{"formula": "rutile TiO2 with 1 Zn for Ti and 2 Ta for Ti in 16 formula units", "case": "lowest arrangement found, stress-free, space group Cm, the ideal rutile cell's axes a ≤ b", "xc": "r2SCAN+rVV10", "remark": "not checked against measurements; the rutile cell can't hold a distortion that may lower it; functionals disagree on how polar it is; the cell is polar, so this may be a frozen ferroelectric's response; undoped rutile TiO2 comes out much too soft; includes local shifts around the defects", "ionic polarisation using formal charges [μC/cm²]": 3.2}
{"formula": "perovskite BaZrO₃ supercell of 8 formula units with 1 Zr vacancy and 2 O vacancies", "case": "lowest in energy of the configurations tested, no applied stress, space group Pm, referred to pseudocubic axes a ≤ b ≤ c", "xc": "r2SCAN+rVV10", "remark": "not checked against measurements; the cell is polar, so this may be a frozen ferroelectric's response; includes local shifts around the defects", "ionic polarisation using formal charges [μC/cm²]": 10.0}